compound & space group & system & functional & remark & E$_{surf}$ [J m-2] \\
\hline
Ti$_{3}$IrCo$_{2}$ & P4/mmm, tetragonal & (101) surface plane, 8.4 Å thick film & GGA-PBEsol & - & 2.60 \\
Sc$_{2}$IrO$_{6}$ & P4$_{2}$/mnm, tetragonal & (001) surface plane, 4.7 Å thick film & r2SCAN meta-GGA & - & 1.72 \\
VRh3 & Pm-3m & (111) surface, 8.7 Å film & DFT-LDA & doubtful: it includes the strain energy of another functional's geometry & 2.68 \\
La2NiSb & Pnma & (010) surface, 6.7 Å film & SevenNet-0 (machine-learned potential) & - & 0.76 \\
MnPt3Cu & Cmcm & (001) surface, 7.7 Å film & r2SCAN+rVV10 & not the ground state; doubtful: it includes the strain energy of another functional's geometry & 2.36 \\
V$_{5}$GaAl$_{2}$ & I4/mmm, tetragonal & (100) surface plane, 7.3 Å thick film & PET-OMat-S (machine-learned potential) & - & 1.88 \\
HgInPSe & R3m, rhombohedral & (11$\bar{2}$0) surface plane, 12.6 Å thick film & PET-OMat-S (machine-learned potential) & - & 0.31 \\
TiVN & P3m1, trigonal & (11$\bar{2}$0) surface plane, 4.3 Å thick film & optB88-vdW & doubtful: it includes the strain energy of another functional's geometry & 3.05 \\
Fe$_{3}$Co & P4/nmm, tetragonal & (100) surface plane, 7.0 Å thick film & EAM (force field) & - & 1.84 \\
PtNi$_{2}$ & C2/m, monoclinic & (100) surface plane, 3.9 Å thick film & GGA-PBEsol & - & 2.53 \\
Pt$_{8}$Pd & I4/mmm, tetragonal & (110) surface plane, 11.7 Å thick film & BEEF-vdW & doubtful: it includes the strain energy of another functional's geometry & 1.81 \\
Y$_{2}$ZrN$_{3}$ & P$\bar{3}$m1, trigonal & (10$\bar{1}$0) surface plane, 8.7 Å thick film & GGA-PBEsol & - & 2.48 \\
CsNaPtAs2 & Cmcm & (100) surface, 6.8 Å film & AM05 & doubtful: it includes the strain energy of another functional's geometry & 0.12 \\
AgCuIn2Se4 & I-42m & (100) surface, 5.9 Å film & PET-OMAD-S (machine-learned potential) & - & 0.74 \\
TaNb2W3 & P4/mmm & (110) surface, 9.1 Å film & DFT-LDA & doubtful: it includes the strain energy of another functional's geometry & 3.29 \\
RbBS$_{3}$ & P2$_{1}$/c, monoclinic & (001) surface plane, 8.4 Å thick film & WC & doubtful: it includes the strain energy of another functional's geometry & 0.36 \\
LaPt$_{2}$ZnSi & P4/nmm, tetragonal & (100) surface plane, 6.3 Å thick film & r2SCAN meta-GGA & - & 1.17 \\
ZnPbF6 & R-3 & (10-10) surface, 7.6 Å film & HSE06 hybrid DFT & - & 0.57 \\
TaNi4Ga & C2/m & (100) surface, 8.5 Å film & r2SCAN meta-GGA & - & 1.97 \\
MgFe$_{4}$Rh$_{5}$ & P4/mmm, tetragonal & (110) surface plane, 8.4 Å thick film & r2SCAN meta-GGA & - & 2.08 \\
Li$_{5}$NBr$_{2}$ & Immm, orthorhombic & (010) surface plane, 6.0 Å thick film & HISS & doubtful: it includes the strain energy of another functional's geometry & 0.34 \\
InGa$_{4}$P$_{4}$As & R3m, rhombohedral & (11$\bar{2}$0) surface plane, 7.9 Å thick film & PET-OMat-S+D3(BJ) (machine-learned potential) & - & 0.88 \\
CoTi$_{2}$S$_{4}$ & C2/m, monoclinic & (001) surface plane, 10.2 Å thick film & r2SCAN+rVV10 & - & 1.92 \\
RhPt$_{3}$ & R$\bar{3}$m, rhombohedral & (11$\bar{2}$0) surface plane, 6.9 Å thick film & GGA-PBEsol & - & 2.39 \\
Zr$_{3}$FeN & Cmcm, orthorhombic & (110) surface plane, 6.2 Å thick film & HSE06 hybrid DFT & doubtful: it includes the strain energy of another functional's geometry & 2.15 \\
BaSr & P-3m1 & (10-10) surface, 11.0 Å film & DFT-LDA & doubtful: it includes the strain energy of another functional's geometry & 0.39 \\
Mg$_{3}$SSe$_{2}$ & Immm, orthorhombic & (100) surface plane, 9.5 Å thick film & DFT-LDA & doubtful: it includes the strain energy of another functional's geometry & 0.99 \\
Hf$_{2}$RuPdBi$_{2}$ & I$\bar{4}$2d, tetragonal & (010) surface plane, 6.8 Å thick film & GGA-PBEsol & - & 1.48 \\
Pd$_{3}$Te & I$\bar{4}$, tetragonal & (110) surface plane, 14.4 Å thick film & WC & doubtful: it includes the strain energy of another functional's geometry & 0.77 \\
Ir$_{5}$Rh & Amm2, orthorhombic & (110) surface plane, 4.6 Å thick film & GAM & doubtful: it includes the strain energy of another functional's geometry & 2.68 \\
SrPtH$_{4}$ & Immm, orthorhombic & (001) surface plane, 10.5 Å thick film & r2SCAN meta-GGA & - & 0.28 \\
AgIn4 & I4/mmm & (110) surface, 7.0 Å film & WC & - & 0.55 \\